Formula & Symmetry & System & Functional & Remark & Energy of substitution [eV] \\
\hline
Ti$_2$Ni$_3$CuAl$_2$ & P3m1 & substitutional Ag impurity at the Ni site (Ag$_{Ni}$) (next to 3 Al, 1 Cu, 3 Ni and 4 Ti), 1 in 12 & r²SCAN+rVV10 & - & 1.55 \\
HfSnGe$_2$O$_8$ & Pm & substitutional F impurity at the O site (F$_{O}$) (site 6 of 8), 1 in 32 & r2SCAN meta-GGA & - & 0.44 \\
Y$_3$Co$_3$In & Cmcm & substitutional Sn impurity at the In site (Sn$_{In}$), 1 in 6 & DFT (PBEsol) & - & -0.58 \\
CsMnTe$_2$ & P$\bar{1}$ & substitutional Cd impurity at the Mn site (Cd$_{Mn}$), 1 in 8 & DFT (PBEsol) & - & 0.22 \\
cubic Laves phase TaCr$_2$ & - & substitutional Sc impurity at the Ta site (Sc$_{Ta}$), 1 in 8 & MS-B86bl & - & 0.60 \\
ordered Si$_{0.5}$Ge$_{0.5}$ & P$\bar{6}$m2 & substitutional Sn impurity at the Ge site (Sn$_{Ge}$) (site 1 of 3), 1 in 24 & LAK & doubtful: it includes the strain energy of another functional's geometry & 0.58 \\
BaNi2Cu3 & Cmcm & Pd substituting for Ni, 1 in 8 & PET-OMat-S (machine-learned potential) & - & -0.57 \\
TiSn$_3$S$_2$Se$_6$ & P3m1 & substitutional Sc impurity at the Ti site (Sc$_{Ti}$), 1 in 4 & r²SCAN+rVV10 & doubtful & -0.89 \\
AuCu$_6$Sn$_5$ & P$\bar{6}$m2 & substitutional Pd impurity at the Cu site (Pd$_{Cu}$) (site 1 of 3), 1 in 18 & r2SCAN meta-GGA & doubtful & -1.05 \\
L12 TaCo$_3$ & - & substitutional Mg impurity at the Ta site (Mg$_{Ta}$), 1 in 8 & optB86b-vdW & doubtful: it includes the strain energy of another functional's geometry & 2.13 \\
CaMo6S8 & R-3 & Te substituting for S (next to 1 Ca and 3 Mo), 1 in 16 & DFT-LDA & doubtful: it includes the strain energy of another functional's geometry & 2.29 \\
Ca$_5$ZnO$_6$ & C2/m & substitutional Bi impurity at the Ca site (Bi$_{Ca}$) (site 3 of 3), 1 in 20 & r2SCAN meta-GGA & - & 7.01 \\
Mg$_2$RuH$_4$ & Cmcm & substitutional Mn impurity at the Ru site (Mn$_{Ru}$), 1 in 8 & PET-OMat-S (machine-learned potential) & - & 1.32 \\
Ga2SbBi & P-4m2 & Sn substituting for Bi, 1 in 8 & mBEEF & doubtful: it includes the strain energy of another functional's geometry & 0.18 \\
PdNi4AlP & P4/mmm & Ga substituting for Al, 1 in 4 & HSE06 hybrid DFT & - & 0.62 \\
Ba3Sc2BiO9 & P-3m1 & Sr substituting for Ba (site 2 of 2), 1 in 6 & mBEEF & doubtful: it includes the strain energy of another functional's geometry & 0.25 \\